When a 2D form of S3Se3Sn2Ti (R3) (N = 2 layers) is calculated with r²SCAN+D3(BJ) (remark: doubtful), the EA is 6.09 eV. We ran DFT (LDA) on ordered In0.5Ga0.5Te (I222) and found that its average volume per atom is 28.2 Å³ per atom. We ran DFT-PBE on the GeN2Zn(11-20) surface (R3m) (film thickness 6.4 Å) (remark: doubtful: it includes the strain energy of another functional's geometry) and found that its surface energy per unit area is 1.11 J m-2. When a sheet of SnGeSe2 (Pmc21) (3 layers) is calculated with DFT (LDA), the harmonic mean of the directional hole effective masses is 0.264 m0.